| Compound | System | Functional | Remark | Result |
|---|---|---|---|---|
| Cu(111) (clean surface) | surface Cu atom (bonded to 9 Cu, and to Sn of the adsorbate; 0.2 Å below the adsorbate-free surface's top heavy atom) beside intact adsorbed Sn(OMe)4, coverage 1.14 per nm² | r2SCAN ΔSCF on r2SCAN+rVV10 geometries | its lab check passed, but had no case like this; partly dissociated, with a bond stretched by over 18% | BE(Cu 2p3/2) relative to the Fermi edge with single-line experimental calibration 933.08 eV; Cu 2p3/2 binding energy shift relative to the substrate peak 0.27 eV; ΔBE_initial(Cu 2p3/2) vs. substrate peak 0.23 eV; final-state term of ΔE_B(Cu 2p3/2) relative to the substrate peak 0.04 eV |
| bare Cu2O(111) surface | surface Cu atom (bonded to O; 2.9 Å below the adsorbate-free surface's top heavy atom; one of 3 alike) beside reacted AlMe2(OiPr) (split into C4H10AlO (on Cu and O) and CH3 (on O)), coverage 0.81 per nm² | r2SCAN ΔSCF on r2SCAN+rVV10 geometries | its lab check passed, but had no case like this; another termination may be more stable; the surface is metastable, as it has a lower form; includes a rearrangement of the slab; its calibration, in a metal, may not carry over; other products may be lower; less sure for a transition metal in a compound | Cu 2p3/2 core ionization energy (relative to the vacuum level of the surface with no adsorbate, calibrated using one experimental peak) 937.58 eV |